Computed values

When a Si substitutional on Ge (SiGe) (next to 5 Ge, 2 Mo and 3 Ti) in orthorhombic TiMo<sub>2</sub>Ge<sub>6</sub> (C222) (on 1 of 24 sublattice sites) is calculated with LDA (remark: doubtful: it includes the strain energy of another functional's geometry), the substitution energy E<sub>sub</sub> is -0.3 eV. We ran r2SCAN on the rhombohedral NiGeO<sub>3</sub>(11-20) surface (R-3) (7.4 Å thick film) and found that its maximum local spin moment is 1.679 μ_B. When the orthorhombic WSi<sub>2</sub>C<sub>3</sub>(100) surface (Imm2) (6.1 Å thick film) is calculated with PBEsol, the vacuum work function is 4.8 eV. We ran N12-SX on the tetragonal Cs<sub>2</sub>PbF<sub>2</sub>Cl<sub>2</sub>(100) surface (I4/mmm) (9.7 Å thick film) and found that its electron affinity is 1.1 eV. We ran LDA on orthorhombic ZrTiAs<sub>2</sub>TeSe (Imm2) and found that its calculated band gap E<sub>g</sub> is 0.0 eV. We ran HSE12s+SOC on a Mg substitutional on Ca (MgCa) in tetragonal CaIrAl<sub>4</sub>Si<sub>2</sub> (P4/mmm) (on 1 of 4 sublattice sites) and found that its N(E) within ~0.4 eV of E<sub>F</sub> is 0.174 states/eV per atom. When monoclinic Rb<sub>2</sub>TeN<sub>2</sub> (C2/c) is calculated with r²SCAN+rVV10, the calculated largest E<sub>g</sub> near the Fermi energy is 1.874 eV and the calculated energy gap between occupied and unoccupied states is 1.874 eV. When the (001) surface of ScNi8P2 (C2/m) (13.4 Å film) is calculated with r2SCAN, the vacuum work function is 4.6 eV. When a neutral Rh vacancy (VRh) (site 1 of 4) in tetragonal Mn<sub>2</sub>Rh<sub>9</sub>Cu (P4/mmm) (periodic cell with 48 atoms) is calculated with r2SCAN, the mean outward displacement of first-shell atoms from the defect site is -0.036 Å and the largest displacement of a host atom is 0.042 Å. When the orthorhombic Ba<sub>2</sub>SrPd(010) surface (Immm) (12.1 Å thick film) is calculated with r²SCAN+SOC (remark: doubtful: it includes the strain energy of another functional's geometry), the surface energy σ is 0.4 J/m². We ran r2SCAN on a neutral Cs interstitial in CsLiMgS2 (I-4m2) (25-atom cell, from the pure elements) and found that its E<sub>form</sub> is 3.7 eV. When orthorhombic Sr<sub>4</sub>Ag<sub>2</sub>Cu<sub>2</sub>BiAs<sub>3</sub> (Imm2) is calculated with PET-OMat-S (machine-learned potential), the ΔH<sub>f</sub> is -0.7 eV per atom. When the monoclinic AuHgS(001) surface (C2/m) (12.9 Å thick film) is calculated with LDA, the vacuum work function is 5.1 eV. When a sheet of NbCr2Se6 (C2/m) (1 layer) is calculated with vdW-DF2 (remark: doubtful), the vacuum work function is 5.8 eV. We ran HSE06 on the tetragonal Ag<sub>4</sub>Zn<sub>3</sub>(100) surface (I4/mmm) (7.6 Å thick film) and found that its calculated band gap E<sub>g</sub> is 0.0 eV. We ran PBEsol on a Sn substitutional on Tl (SnTl) (site 2 of 2) in rhombohedral CoTl<sub>2</sub>GeO<sub>6</sub> (R3) (on 1 of 8 sublattice sites) and found that its N(E) within ~0.4 eV of E<sub>F</sub> is 0.336 states/eV per atom, its spin polarization ratio near the Fermi energy is -85.89 %, its net μ<sub>spin</sub> per cell is 11.78 μ_B and its maximum local spin moment is 2.488 μ_B.